Computed values

We ran r2SCAN on ScRuNiGe₂ in I4̄m2 and found that its mean density of states in a window of roughly ±0.2 eV centred on E_F is 0.459 states/eV per atom. When Pt3Co5Pd2 in P3m1 is calculated with AM05, the mean density of states in a window of roughly ±0.2 eV centred on E_F is 1.076 states/eV per atom, the spin polarization near the Fermi level is -65.16 % and the largest on-site spin moment is 2.009 Bohr magnetons. When MgSnSTe in Amm2 is calculated with HSE06, the mean density of states in a window of roughly ±0.2 eV centred on E_F is 0.012 states/eV per atom. We ran LDA on MoPd₇ in I4/mmm (-2.25% biaxial strain in the (100) plane) and found that its mean density of states in a window of roughly ±0.2 eV centred on E_F is 0.941 states/eV per atom. When MoSiO2 in P3m1 (at 4 GPa) is calculated with rev-vdW-DF2, the mean density of states in a window of roughly ±0.2 eV centred on E_F is 0.310 states/eV per atom and the average electron speed at the Fermi level is 5.755 10⁵ m/s. When V5S4 in I4/m is calculated with MS-B86bl, the mean density of states in a window of roughly ±0.2 eV centred on E_F is 0.601 states/eV per atom. When TiRhPtCu in Pmmm (at 1.5 GPa) is calculated with HSE06, the mean density of states in a window of roughly ±0.2 eV centred on E_F is 0.145 states/eV per atom. When NbTaS2Se2 in C2/m is calculated with r2SCAN+D3(BJ), the mean density of states in a window of roughly ±0.2 eV centred on E_F is 0.533 states/eV per atom. When AgInSn in C2/m (-2% uniaxial strain along [001]) is calculated with PBEsol, the mean density of states in a window of roughly ±0.2 eV centred on E_F is 0.451 states/eV per atom. We ran PBEsol on LaCuGe in P6̄m2 and found that its mean density of states in a window of roughly ±0.2 eV centred on E_F is 0.642 states/eV per atom and its average electron speed at the Fermi level is 2.753 10⁵ m/s. We ran LDA on ScSi in Pnma and found that its mean density of states in a window of roughly ±0.2 eV centred on E_F is 0.521 states/eV per atom. When Sc6In2N in Fm-3m is calculated with PBEsol, the mean density of states in a window of roughly ±0.2 eV centred on E_F is 0.881 states/eV per atom. When CaZn in Pm3̄m is calculated with LAK, the mean density of states in a window of roughly ±0.2 eV centred on E_F is 0.619 states/eV per atom and the average electron speed at the Fermi level is 7.197 10⁵ m/s. We ran r2SCAN+SOC on NbRu in Pm3̄m (on the lattice of VRu) and found that its mean density of states in a window of roughly ±0.2 eV centred on E_F is 1.113 states/eV per atom. When Mn₂AgSnTe₄ in I4̄2m is calculated with v2-sregTM, the mean density of states in a window of roughly ±0.2 eV centred on E_F is 0.502 states/eV per atom and the largest on-site spin moment is 4.149 Bohr magnetons. When SbBS in R3̄m (on the lattice of SbBSe) is calculated with HSE06, the mean density of states in a window of roughly ±0.2 eV centred on E_F is 0.105 states/eV per atom.